Computed values

## α-Al2O3 (R-3c), technetium substitutional on aluminum (TcAl), charge +2, spin 1, about C1 symmetry, nucleus: O with 1 Tc at 1.85 Å and 3 Al at 1.90 to 2.12 Å, 1.85 Å from the atom with the most spin
DD-PBE0 on HSE06 geometries results
¹⁷O isotropic hyperfine coupling constant: -0.29 MHz
anisotropic ¹⁷O hyperfine coupling constant b (A∥ = a + 2b): -7.16 MHz
e²qQ/h for ¹⁷O: -2.66 MHz
Voronoi atomic spin population ρ: 0.053 electrons

## InGaZnO4 (P2/m), Rh on Ga's site, Ga and Zn ordered in rows, charge -1, spin 1/2, about Cs symmetry, nucleus: O with 2 Ga at 1.87 to 2.15 Å and 2 Zn at 1.99 Å, 3.67 Å from the atom with the most spin
HSE06 results
¹⁷O isotropic hyperfine coupling constant: -8.35 MHz
anisotropic ¹⁷O hyperfine coupling constant b (A∥ = a + 2b): -1.12 MHz
e²qQ/h for ¹⁷O: -2.57 MHz
electric field gradient asymmetry parameter: 0.89
Voronoi atomic spin population ρ: 0.008 electrons
s-orbital spin population in the atom's PAW sphere: 0.001 electrons

## monoclinic ZrO2, titanium-fluorine pair (Ti_{Zr}–F_{i}), charge -2, spin 1/2, about C1 symmetry, nucleus: O with 1 Ti at 1.97 Å and 2 Zr at 2.06 to 2.10 Å, 1.97 Å from the atom with the most spin
HSE06 results
¹⁷O isotropic hyperfine coupling constant: 3.66 MHz
anisotropic ¹⁷O hyperfine coupling constant b (A∥ = a + 2b): -0.45 MHz
e²qQ/h for ¹⁷O: -1.17 MHz
electric field gradient asymmetry parameter: 0.65
Voronoi atomic spin population ρ: -0.003 electrons
s-orbital spin population in the atom's PAW sphere: -0.001 electrons

## HfO2 (Pca21), Ti on Hf's site, charge -2, spin 1, about C1 symmetry, nucleus: O with 2 Hf at 2.03 to 2.04 Å and 1 Ti at 2.15 Å, 2.15 Å from the atom with the most spin
PBEsol on HSE06 geometries results
remark: the electron may be partly the host's own
¹⁷O isotropic hyperfine coupling constant: 3.97 MHz
anisotropic ¹⁷O hyperfine coupling constant b (A∥ = a + 2b): 0.38 MHz
Voronoi atomic spin population ρ: 0.032 electrons

## beta-Ga2O3, aluminum-lithium pair (AlGa–LiGa), charge 0, spin 1, on the Ga site with 4 O at a mean 1.84 Å and the Ga site with 6 O at a mean 2.00 Å, about C1 symmetry, nucleus: O with 3 Ga at 1.85 to 2.00 Å, 2.49 Å from the atom with the most spin
HSE06 results
¹⁷O isotropic hyperfine coupling constant: -16.5 MHz
anisotropic ¹⁷O hyperfine coupling constant b (A∥ = a + 2b): -11.3 MHz
e²qQ/h for ¹⁷O: 3.54 MHz
electric field gradient asymmetry parameter: 0.09
Voronoi atomic spin population ρ: 0.127 electrons
s-orbital spin population in the atom's PAW sphere: 0.005 electrons

## hexagonal GeO2, magnesium substitutional on germanium (MgGe), charge +2, spin 2, about C1 symmetry, nucleus: O with 1 Ge at 1.80 Å, with the most spin
r2SCAN on HSE06 geometries results
remark: a lower, rearranged state exists; the ground state is unsure; in a test radical the isotropic part was over 25% off the all-electron value
¹⁷O isotropic hyperfine coupling constant: -32.1 MHz
anisotropic ¹⁷O hyperfine coupling constant b (A∥ = a + 2b): -31.7 MHz

## low quartz (SiO2), carbon-zirconium pair (CSi–ZrSi), charge -1, spin 1/2, about C1 symmetry, nucleus: O with 1 C at 1.38 Å and 1 Si at 1.63 Å, 1.38 Å from the atom with the most spin
HSE06 results
remark: a lower, rearranged state exists
¹⁷O isotropic hyperfine coupling constant: -16.3 MHz
anisotropic ¹⁷O hyperfine coupling constant b (A∥ = a + 2b): -17.5 MHz
e²qQ/h for ¹⁷O: -8.41 MHz
electric field gradient asymmetry parameter: 0.58
Voronoi atomic spin population ρ: 0.093 electrons
s-orbital spin population in the atom's PAW sphere: 0.002 electrons

## anatase (TiO2), aluminum-hydrogen pair (Al_{Ti}–H_{i}), charge +1, spin 1/2, about Cs symmetry, nucleus: O with 1 Al at 1.92 Å and 2 Ti at 2.08 to 2.35 Å, with the most spin
DD-PBE0 on HSE06 geometries results
remark: a lower, rearranged state exists
¹⁷O isotropic hyperfine coupling constant: -44.3 MHz
anisotropic ¹⁷O hyperfine coupling constant b (A∥ = a + 2b): -125 MHz
e²qQ/h for ¹⁷O: -13.5 MHz
Voronoi atomic spin population ρ: 0.842 electrons

## MgO (Fm-3m), B on Mg's site next to Ti on Mg's site, charge +1, spin 1, about C1 symmetry, nucleus: O with 4 Mg at 2.01 to 2.08 Å and 1 Ti at 2.08 Å, 2.08 Å from the atom with the most spin
PBEsol on HSE06 geometries results
¹⁷O isotropic hyperfine coupling constant: 0.76 MHz
anisotropic ¹⁷O hyperfine coupling constant b (A∥ = a + 2b): -1.59 MHz
e²qQ/h for ¹⁷O: 1.60 MHz
Voronoi atomic spin population ρ: 0.024 electrons

## rutile SnO2 (P42/mnm), Re atom occupying a Sn lattice site, charge +2, spin 1/2, about D2h symmetry, nucleus: O with 1 Re at 1.90 Å and 2 Sn at 2.21 Å, 1.9 Å from the atom with the most spin, mean of 2 alike
HSE06 results
¹⁷O isotropic hyperfine coupling constant: 1.79 MHz
anisotropic ¹⁷O hyperfine coupling constant b (A∥ = a + 2b): 2.03 MHz
e²qQ/h for ¹⁷O: 3.01 MHz
electric field gradient asymmetry parameter: 0.52
Voronoi atomic spin population ρ: -0.013 electrons
local p-channel spin population (PAW-sphere projection): -0.018 electrons

## wurtzite ZnO (P63mc), Li on Zn's site next to Mg on Zn's site, charge 0, spin 1/2, about Cs symmetry, nucleus: O with 3 Zn at 2.01 to 2.02 Å, with the most spin
DD-PBE0 on HSE06 geometries results
¹⁷O isotropic hyperfine coupling constant: -43.9 MHz
anisotropic ¹⁷O hyperfine coupling constant b (A∥ = a + 2b): -108 MHz
e²qQ/h for ¹⁷O: -11.4 MHz
Voronoi atomic spin population ρ: 0.718 electrons

## cubic Y2O3, fluorine-fluorine pair (FO–FO), charge -1, spin 1/2, about C1 symmetry, nucleus: O with 4 Y at 2.22 to 2.28 Å, 3.97 Å from the atom with the most spin
PBEsol on HSE06 geometries results
¹⁷O isotropic hyperfine coupling constant: -10.5 MHz
anisotropic ¹⁷O hyperfine coupling constant b (A∥ = a + 2b): -2.91 MHz
Voronoi atomic spin population ρ: 0.058 electrons

## tetragonal SrTiO3 (I4/mcm), Hg on Ti's site, charge -1, spin 1/2, about C1 symmetry, nucleus: O with 1 Ti at 1.91 Å, 1 Hg at 2.09 Å and 4 Sr at 2.56 to 3.04 Å, 2.09 Å from the atom with the most spin, mean of 2 alike
PBEsol on HSE06 geometries results
remark: this charge is never the stable one; some of the distortion may be the host's own
¹⁷O isotropic hyperfine coupling constant: -39.2 MHz
anisotropic ¹⁷O hyperfine coupling constant b (A∥ = a + 2b): -24.1 MHz
e²qQ/h for ¹⁷O: -5.74 MHz
Voronoi atomic spin population ρ: 0.150 electrons

## ordered Hf0.5Zr0.5O2 (Pc), tungsten-hydrogen pair (W_{Hf}–H_{i}), polar orthorhombic phase, Hf and Zr in alternate (001) planes, charge -2, spin 1/2, about C1 symmetry, nucleus: O with 2 Zr at 2.11 to 2.26 Å, 1 Hf at 2.27 Å and 1 W at 2.29 Å, 2.29 Å from the atom with the most spin
DD-PBE0 on HSE06 geometries results
¹⁷O isotropic hyperfine coupling constant: -7.88 MHz
anisotropic ¹⁷O hyperfine coupling constant b (A∥ = a + 2b): -2.53 MHz
e²qQ/h for ¹⁷O: -1.65 MHz
Voronoi atomic spin population ρ: 0.024 electrons

## hafnon (HfSiO4), silicon-yttrium pair (SiHf–YHf), charge -2, spin 1/2, about C1 symmetry, nucleus: O with 2 Si at 1.65 to 1.74 Å and 1 Y at 2.32 Å, 1.74 Å from the atom with the most spin
r2SCAN on HSE06 geometries results
remark: in a test radical the isotropic part was over 25% off the all-electron value
¹⁷O isotropic hyperfine coupling constant: -29.9 MHz
anisotropic ¹⁷O hyperfine coupling constant b (A∥ = a + 2b): -7.34 MHz